PBEsol run on AgCu2Al3 (space group Fmm2), +1.6% biaxial strain in the (001) plane, other dimensions held finished: density of states within about 0.2 eV of the Fermi level = 0.311 states/eV per atom, energy relative to the unstrained cell = 5.487 meV/atom, mean in-plane stress, positive in tension = 3.713 GPa
LDA run on RuCo2Cu (space group C2/m), +3.6% uniaxial strain along [010] (remark: not the ground state) finished: density of states within about 0.2 eV of the Fermi level = 1.523 states/eV per atom, mean Fermi velocity = 2.122 10⁵ m/s, spin polarisation near the Fermi level = -10.69 %, largest spin moment on one atom = 0.827 μB
PBE run on Co₂HfGa₂ (space group I4/mmm, No. 139), uniaxial strain ε = +2% along [001] finished: density of states within about 0.2 eV of the Fermi level = 0.586 states/eV per atom
MS2 run on SnCdS₂ (space group P4/mmm, No. 123), uniaxial ε_[100] = +3%, ε_⊥ = 0 finished: density of states within about 0.2 eV of the Fermi level = 0.167 states/eV per atom, mean Fermi velocity = 6.580 10⁵ m/s
rev-vdW-DF2 run on TaWS₃Se (space group P3m1, No. 156) finished: density of states within about 0.2 eV of the Fermi level = 0.414 states/eV per atom
r2SCAN+rVV10 run on FeMn (space group Pm3̄m, No. 221) finished: density of states within about 0.2 eV of the Fermi level = 0.836 states/eV per atom, mean Fermi velocity = 3.514 10⁵ m/s, spin polarisation near the Fermi level = 87.85 %, largest spin moment on one atom = 2.985 μB
MS2 run on 1T-TiSe₂, at p = 2 GPa finished: density of states within about 0.2 eV of the Fermi level = 0.258 states/eV per atom, mean Fermi velocity = 4.363 10⁵ m/s
LDA run on Pb2BiPS6 (space group C2/m), on the lattice of Pb2BiSbS6 (remark: doubtful) finished: density of states within about 0.2 eV of the Fermi level = 0.425 states/eV per atom
rSCAN run on CoPt2Cu (space group R3m) finished: density of states within about 0.2 eV of the Fermi level = 0.657 states/eV per atom, mean Fermi velocity = 4.937 10⁵ m/s, spin polarisation near the Fermi level = -43.16 %, largest spin moment on one atom = 2.051 μB
rev-vdW-DF2 run on Zn₂SbBr (space group P3m1, No. 156), uniaxial strain ε = +2% along [11̄00] finished: density of states within about 0.2 eV of the Fermi level = 0.137 states/eV per atom
PBEsol run on rock-salt NdS, +2% isotropic strain within the (001) plane finished: density of states within about 0.2 eV of the Fermi level = 7.367 states/eV per atom, mean Fermi velocity = 0.364 10⁵ m/s, spin polarisation near the Fermi level = 96.34 %, largest spin moment on one atom = 3.463 μB
revTPSS run on TiNbRu₂ (space group P4/mmm, No. 123), [110]–[001] shear strain: +2.4% finished: density of states within about 0.2 eV of the Fermi level = 0.772 states/eV per atom, mean Fermi velocity = 3.329 10⁵ m/s
SCAN run on Cd₃B₂Ge₃C₂ (space group P6̄m2, No. 187), at p = 3 GPa finished: density of states within about 0.2 eV of the Fermi level = 0.311 states/eV per atom
SCAN run on Ru₄HfTaSi₄ (space group P4/mmm, No. 123) finished: density of states within about 0.2 eV of the Fermi level = 0.444 states/eV per atom
LDA run on TaTiSi₂ (space group Cmmm, No. 65), -0.8% isotropic strain within the (010) plane finished: density of states within about 0.2 eV of the Fermi level = 0.505 states/eV per atom, energy relative to the unstrained cell = 2.503 meV/atom, mean in-plane stress, positive in tension = -3.412 GPa
vdW-DF2 run on WSeTe, sheet, uniaxial Δa/a_0 = +1.5%, with a the shortest lattice vector finished: density of states within about 0.2 eV of the Fermi level = 0.211 states/eV per atom, energy relative to the unstrained cell = 1.279 meV/atom, uniaxial stress, positive in tension = 0.816 N/m
PBEsol run on Sr₂TiMoO₆ (space group P4/mmm, No. 123) finished: density of states within about 0.2 eV of the Fermi level = 0.242 states/eV per atom
PBEsol run on NiCu₂Zn (space group P4/mmm, No. 123), -1.6% isotropic strain within the (001) plane finished: density of states within about 0.2 eV of the Fermi level = 0.279 states/eV per atom, mean Fermi velocity = 6.417 10⁵ m/s, energy relative to the unstrained cell = 4.259 meV/atom, mean in-plane stress, positive in tension = -3.802 GPa
PBEsol run on Co2Ni2Al3 (space group R-3m), +2.4% biaxial strain in the (0001) plane, other dimensions held finished: density of states within about 0.2 eV of the Fermi level = 1.076 states/eV per atom, spin polarisation near the Fermi level = -45.76 %, largest spin moment on one atom = 1.287 μB, mean in-plane stress, positive in tension = 7.351 GPa
PBE+SOC run on ordered Sn₀.₅Ge₀.₅ (space group P6₃/mmc, No. 194) finished: density of states within about 0.2 eV of the Fermi level = 0.515 states/eV per atom, mean Fermi velocity = 9.665 10⁵ m/s
PBE run on NbNiAl2 (space group I-4m2) finished: density of states within about 0.2 eV of the Fermi level = 0.867 states/eV per atom, mean Fermi velocity = 2.878 10⁵ m/s
r2SCAN+rVV10 run on ordered HfS₀.₅SeTe₀.₅ (space group P3m1, No. 156), at p = 2 GPa finished: density of states within about 0.2 eV of the Fermi level = 0.177 states/eV per atom
LDA run on fluorite-type LuH2 (space group Fm-3m), +0.75% biaxial strain in the (110) plane finished: density of states within about 0.2 eV of the Fermi level = 0.195 states/eV per atom, mean Fermi velocity = 7.069 10⁵ m/s, energy relative to the unstrained cell = 0.734 meV/atom, mean in-plane stress, positive in tension = 1.637 GPa
PBEsol run on Ti₆GaBSb (space group P6̄, No. 174), uniaxial strain ε = +1% along [0001] finished: density of states within about 0.2 eV of the Fermi level = 0.695 states/eV per atom
vdW-DF-cx run on AuZn₂ (space group I4/mmm, No. 139), uniaxial strain ε = +1.5% along [110] finished: density of states within about 0.2 eV of the Fermi level = 0.238 states/eV per atom, mean Fermi velocity = 12.10 10⁵ m/s
PBEsol run on TaPd3 (space group Pm-3m), on the lattice of TaRh3 finished: density of states within about 0.2 eV of the Fermi level = 1.498 states/eV per atom, mean Fermi velocity = 2.266 10⁵ m/s
optB88-vdW run on Ti2PtPdSi4 (space group Pm), -2% uniaxial strain along [010] finished: density of states within about 0.2 eV of the Fermi level = 0.429 states/eV per atom
optB88-vdW run on SnSe2 (space group P63/mmc) finished: density of states within about 0.2 eV of the Fermi level = 0.478 states/eV per atom, energy relative to the octahedral (1T) structure = 195.6 meV/atom
PBEsol run on CoCuGe₂ (space group Pmn2₁, No. 31), +1% isotropic strain within the (100) plane finished: density of states within about 0.2 eV of the Fermi level = 0.404 states/eV per atom, energy relative to the unstrained cell = 1.148 meV/atom, mean in-plane stress, positive in tension = 1.239 GPa
rev-vdW-DF2 run on Nb₄ZrCN₄ (space group R3m, No. 160), at p = 7.5 GPa finished: density of states within about 0.2 eV of the Fermi level = 0.440 states/eV per atom
PBEsol run on VWGe₂Si₂ (space group P4/mmm, No. 123), -1% isotropic strain within the (001) plane finished: density of states within about 0.2 eV of the Fermi level = 0.338 states/eV per atom, energy relative to the unstrained cell = 3.847 meV/atom, mean in-plane stress, positive in tension = -4.252 GPa
PBEsol run on Cu₂TlS₂ (space group I4/mmm, No. 139) finished: density of states within about 0.2 eV of the Fermi level = 0.589 states/eV per atom